DFT results

compound & system & method & remark & adsorption energy, defined as E(adsorbate/surface) − E(surface) − E(free adsorbate) [eV] \\
\hline
EtI adsorbed on α-cristobalite SiO2(101) with 2.4 OSiMe3 and 2.4 OH per nm² & coverage 0.61 per nm², intact & rev-vdW-DF2//r2SCAN+rVV10 & not checked against measurements; one of several forms of this termination & -0.41 \\